DFT (PBEsol) run on ordered Cs0.6Rb0.4I in C2/m, #12, (100) surface, thickness t = 22.9 Å finished: ionization potential = 4.82 eV
DFT (PBEsol) run on CuAsO2, neutral v_O defect in a sheet, cell size N_atoms = 32 (remark: doubtful) finished: ionization potential = 4.55 eV
DFT-LDA run on GaBr2, (001) film, about 10 Å thick finished: ionization potential = 6.91 eV
HISS run on Li2Nb2Se3S in P3m1, (11-20) surface, 5.2 Å film finished: ionization potential = 5.10 eV
r2SCAN meta-GGA run on Ca2MnBr6, sheet finished: ionization potential = 6.87 eV
HSEsol run on ScSe2, (001) film, about 10 Å thick, with S for the outermost Se finished: ionization potential = 6.10 eV
r2SCAN-L run on In2SrI4 in C2/m, #12, (110) surface, thickness t = 13.3 Å finished: ionization potential = 5.42 eV
r2SCAN meta-GGA run on ordered Sc0.4In0.6N in R3m, #160, (11-20) surface, thickness t = 3.5 Å finished: ionization potential = 4.52 eV
MS-PBEl run on Mg2GeO4 in Pbam, #55, (010) surface, thickness t = 9.0 Å finished: ionization potential = 6.53 eV
DFT-LDA run on Sr2ZnPBi in Cmc2_1, #36, (100) surface, thickness t = 8.8 Å finished: ionization potential = 3.67 eV
PBEsol+D3 run on NaAlSe2 in I-42d, (110) surface, 7.0 Å film finished: ionization potential = 5.26 eV
HSE06 hybrid DFT run on BiGdO4 in P2_1/c, #14, (001) surface, thickness t = 11.6 Å finished: ionization potential = 6.88 eV
DFT (PBEsol) run on AlGa2InO6 in C2/c, #15, (010) surface, thickness t = 9.0 Å finished: ionization potential = 6.68 eV
r2SCAN meta-GGA run on ordered Sn0.5Ge0.5Te in Cm, #8, (010) surface, thickness t = 6.4 Å finished: ionization potential = 4.93 eV
BLYP run on SnPb2S3 in Pmmn, #59, (010) surface, thickness t = 12.4 Å finished: ionization potential = 4.13 eV
DFT (PBEsol) run on TbLiSe2 in R-3m, #166, (11-20) surface, thickness t = 8.1 Å finished: ionization potential = 4.30 eV
HSE06 hybrid DFT run on Ti2NiO5 in Cmcm, #63, (001) surface, thickness t = 4.9 Å finished: ionization potential = 6.64 eV
r2SCAN+rVV10 run on Sn4Pb2S3Se3 in P-3m1, #164, (10-10) surface, thickness t = 7.2 Å finished: ionization potential = 4.95 eV
WC run on ZrSe2I2, sheet finished: ionization potential = 5.84 eV
HSE06 hybrid DFT run on Tl2KBr3 in Immm, #71, (010) surface, thickness t = 6.5 Å finished: ionization potential = 6.04 eV
r2SCAN meta-GGA run on Ba2InO3F in P4/nmm, (100) surface, 10.4 Å film finished: ionization potential = 4.16 eV
r2SCAN meta-GGA run on ZnLaPS in R-3m, #166, (11-20) surface, thickness t = 4.3 Å finished: ionization potential = 4.76 eV
HSE06+D3(BJ) run on BSe in R-3m, #166, 2D slab, layer count 1 finished: ionization potential = 6.31 eV
HSE06 hybrid DFT run on Ge3Si6C in R3m, #160, (11-20) surface, thickness t = 7.5 Å finished: ionization potential = 5.19 eV
HSE06 hybrid DFT run on AgScSe2 in P-3m1, #164, (10-10) surface, thickness t = 10.0 Å finished: ionization potential = 5.93 eV
HSE06 hybrid DFT run on BiSO3F in P2_1/m, #11, (010) surface, thickness t = 7.1 Å finished: ionization potential = 7.13 eV
r2SCAN+rVV10 run on Sn2SrTe3 in Pmc2_1, #26, (110) surface, thickness t = 12.1 Å finished: ionization potential = 4.60 eV
HISS run on Nb3TeCl7 in P-3m1, #164, 2D slab, layer count 1 (remark: doubtful) finished: ionization potential = 6.35 eV
r2SCAN+rVV10 run on InBi2S4Cl in C2/m, #12, (010) surface, thickness t = 7.8 Å finished: ionization potential = 6.56 eV
DFT (PBEsol) run on MnSe2O5 in C2/c, (001) surface, 5.1 Å film finished: ionization potential = 4.43 eV
HSE06 hybrid DFT run on ZrS2Br2, neutral v_Zr defect in a sheet, cell size N_atoms = 30 finished: ionization potential = 6.52 eV
r2SCAN+rVV10 run on orthorhombic VBiO4, (010) surface, thickness t = 11.9 Å finished: ionization potential = 7.66 eV